When a gold-for-iridium substitution in IrCo3Si4 in R3 (substitution level 1/4) is calculated with DFT (PBEsol), the substitution energy is 2.6 eV.

When a zinc-for-scandium substitution in a sheet of ScSbTe3 (substitution level 1/4) is calculated with MACE-MPA-0+D3(BJ) (machine-learned potential), the substitution energy is 2.5 eV.

When a zirconium-for-hafnium substitution in HfSnS4 in P3m1 (substitution level 1/4) is calculated with r²SCAN+D3(BJ), the substitution energy is 0.1 eV.

We ran DFT (PBEsol) on a gallium-for-cadmium substitution (next to 3 Se and 1 Te) in Cd3Hg3Se2Te4 in P3m1 (substitution level 1/9) and found that its substitution energy is 0.8 eV.